First-principles data

* ZnCdP2O6 [R3]: SevenNet-0+D3(BJ) (machine-learned potential) (remark: doubtful: the cell and its end members may not have kept one structure) enthalpy of mixing ΔH<sub>mix</sub> from the R3 end members CdPO<sub>3</sub> and ZnPO<sub>3</sub> 11.55 meV per atom